Computed values

- hydroxylated monoclinic ZrO2(-111), with 4.5 bridging OH per nm², reaction MoCl5 → MoCl4* + Cl* at a full inhibitor layer of acetic acid (bound by AcOH + OH* → C2H3O2* + H2O; 4.5 per nm²), 1.33 nm² cell: rev-vdW-DF2//r2SCAN+rVV10 (remark: not checked against measurements; a higher saddle may lie on the way; an unconfirmed saddle; other bonds change too) energy of the transition state with respect to the separated reactants 0.44 eV, transition-state energy relative to the adsorbed state 1.05 eV, ΔE‡ shift of the TS level by the inhibitor (inhibited − uninhibited, best site on each) 2.92 eV
- a-Al2O3 slab with 7.2 surface OH per nm², reaction [C4H9O3P]H* + MoO2Cl2 → [C4H9O3P]MoOCl2(OH)* at a full inhibitor layer of butylphosphonic acid (bound by BuPO3H2 + OH* → PC4H10O3* + H2O; 5.4 per nm²), 1.11 nm² cell: ωB97M-V//r2SCAN+rVV10 (remark: not checked against measurements; an unconfirmed saddle; one patch of a glass that a learned potential made; the reference layer relaxed to a lower form; the slab has a lower form) energy of the transition state with respect to the separated reactants 0.92 eV, transition-state energy relative to the adsorbed state 1.44 eV
- clean (100)-oriented TiN surface, reaction Mo(NtBu)2(NMe2)2 → Mo(NtBu)2(NMe2)* + NMe2* (Mo(NtBu)2(NMe2)2 = bis(tert-butylimido)bis(dimethylamido)molybdenum) at a full inhibitor layer of acetylacetone (enol) (bound by Hacac → C5H7O2* + ½ H2; 3.4 per nm²), 1.78 nm² cell: rev-vdW-DF2//r2SCAN+rVV10 (remark: not checked against measurements; from a constrained structure, not a true saddle) energy of the transition state with respect to the separated reactants 3.70 eV, ΔE‡ shift of the TS level by the inhibitor (inhibited − uninhibited, best site on each) 5.88 eV
- amorphous Si3N4, surface groups: 4.3 NH2/nm² + 4.3 NH/nm², reaction Mo(CO)6 → MoC6O6(NH2)* (in which the surface's Si-N bond parts, with what it took from the surface in brackets) at a full inhibitor layer of butylamine (bound by BuNH2 → C4H11N*; 1.7 per nm²), less one molecule per cell,, 1.16 nm² cell: optB88-vdW//r2SCAN+rVV10 (remark: not checked against measurements; its edge-sharing tetrahedra may be unusually reactive; one patch of a glass that a learned potential made; the slab has a lower form) energy of the transition state with respect to the separated reactants 0.44 eV, transition-state energy relative to the adsorbed state 1.21 eV, ΔE‡ shift of the TS level by the inhibitor (inhibited − uninhibited, best site on each) -0.46 eV, energy change of reaction from isolated reactants to adsorbed products -0.91 eV
- amorphous SiO2 with 4.1 OH per nm², reaction Ru(tmm)(CO)3 → Ru(tmm)(CO)2* + CO (Ru(tmm)(CO)3 = tricarbonyl(trimethylenemethane)ruthenium) at a full inhibitor layer of tris(dimethylamino)(methyl)silane (bound by SiMe(NMe2)3 + H* → SiC5H15N2* + C2H7N; 1.4 per nm²), less one molecule per cell,, 1.45 nm² cell: ωB97M-V//r2SCAN+rVV10 (remark: not checked against measurements; an unconfirmed saddle; one patch of a glass that a learned potential made; the slab has a lower form) energy of the transition state with respect to the separated reactants 0.84 eV, transition-state energy relative to the adsorbed state 1.69 eV, ΔE‡ shift of the TS level by the inhibitor (inhibited − uninhibited, best site on each) 0.00 eV
- bare Ru(0001), reaction HfCp(NMe2)3 → Hf(C5H5)(NMe2)2* + NMe2* (HfCp(NMe2)3 = (cyclopentadienyl)tris(dimethylamido)hafnium) at a full inhibitor layer of methanesulfonic acid (bound by MeSO3H → CH3SO3* + ½ H2; 5.7 per nm²), less one molecule per cell,, 1.57 nm² cell: rev-vdW-DF2//r2SCAN+rVV10 (remark: not checked against measurements; a structure isn't fully relaxed; from a constrained structure, not a true saddle; the inhibitors move aside, over an unknown barrier) energy of the transition state with respect to the separated reactants 3.62 eV, transition-state energy relative to the adsorbed state 4.19 eV, ΔE‡ shift of the TS level by the inhibitor (inhibited − uninhibited, best site on each) 5.39 eV
- clean Cu(111), reaction [C4H9S]* + HfCl4 → Cl* + [C4H9S]HfCl3 at a full inhibitor layer of butanethiol (bound by BuSH → C4H9S* + ½ H2; 6.1 per nm²), 1.48 nm² cell: r2SCAN+rVV10 (remark: not checked against measurements; from a constrained structure, not a true saddle) energy of the transition state with respect to the separated reactants 3.28 eV, transition-state energy relative to the adsorbed state 3.58 eV
- bare W(110), reaction Hf(OiPr)4 → C12H27HfO4* + H* (by C-H scission; Hf(OiPr)4 = tetraisopropoxohafnium) at a full inhibitor layer of acetic acid (bound by AcOH → C2H3O2* + ½ H2; 7.4 per nm²), 1.48 nm² cell: rev-vdW-DF2//r2SCAN+rVV10 (remark: not checked against measurements; from a constrained structure, not a true saddle; the inhibitors move aside, over an unknown barrier) energy of the transition state with respect to the separated reactants 3.76 eV, transition-state energy relative to the adsorbed state 4.51 eV, ΔE‡ shift of the TS level by the inhibitor (inhibited − uninhibited, best site on each) 6.53 eV
- a-TiO2 slab with 4.1 surface OH per nm², reaction O-H* + Ru(tmm)(CO)3 → O-Ru(CO)3(tmm·H)* (Ru(tmm)(CO)3 = tricarbonyl(trimethylenemethane)ruthenium) at a full inhibitor layer of trimethoxy(propyl)silane (bound by Si(nPr)(OMe)3 + H* → SiC5H13O2* + CH4O; 2.0 per nm²), 1.46 nm² cell: HSE06-D3(BJ)//r2SCAN+rVV10 (remark: not checked against measurements; one patch of a glass that a learned potential made) energy of the transition state with respect to the separated reactants 1.50 eV, transition-state energy relative to the adsorbed state 2.20 eV, ΔE‡ shift of the TS level by the inhibitor (inhibited − uninhibited, best site on each) 1.28 eV, energy change of reaction from isolated reactants to adsorbed products 0.00 eV
- hydrogenated amorphous silicon carbonitride (SiCN:H) with 39% H (modelled as Si36N22C28H54), reaction Si-N + H2 → Si-H + H-N of one molecule with one Si-N bond, lowest found in a search over such bonds: r2SCAN+rVV10 (remark: barely checked against measurements; the glass is a bond-switching model; probably about 0.2 eV too low, to judge by coupled cluster on molecules; the attacked bond doesn't fully break) TS energy (relative to the isolated molecule and bare glass) 1.57 eV
- a-HfO2 slab with 6.7 surface OH per nm², reaction O-H* + MoCl5 → O-MoCl4* + HCl at a full inhibitor layer of aniline (bound by aniline + OH* → C6H6N* + H2O; 4.2 per nm²), less one molecule per cell,, 1.19 nm² cell: r2SCAN+rVV10 (remark: not checked against measurements; one patch of a glass that a learned potential made) energy of the transition state with respect to the separated reactants -1.00 eV, transition-state energy relative to the adsorbed state 0.86 eV, ΔE‡ shift of the TS level by the inhibitor (inhibited − uninhibited, best site on each) 0.95 eV
- Si42C10O64 model of amorphous silicon oxycarbide containing 9 at.% carbon and no hydrogen, reaction Si-C + H2O → Si-OH + H-C of one molecule with one Si-C bond, mean over 3 typical bonds: r2SCAN on r2SCAN+rVV10 geometries (remark: barely checked against measurements; the glass is a bond-switching model; probably about 0.2 eV too low, to judge by coupled cluster on molecules) TS energy (relative to the isolated molecule and bare glass) 2.58 eV, barrier height from the molecule's lowest-energy configuration adjacent to the bond 2.41 eV